Simulation summary

wurtzite GaN [P63mc], interstitial H, charge 0, spin 1/2, about C3v symmetry, nucleus: Ga with 4 N at 1.95 Å, 3.97 Å from the atom with the most spin, mean of 3 alike | HSE06 (remark: this charge is never the stable one) | ⁶⁹Ga nuclear quadrupole coupling eQV_zz/h: 1.72 MHz | nuclear quadrupole coupling asymmetry η: 0.52 | Voronoi atomic spin population ρ: 0.002 electrons | site-projected net spin of p character (PAW sphere): 0.001 electrons | integrated d spin density inside the atomic PAW sphere: 0.001 electrons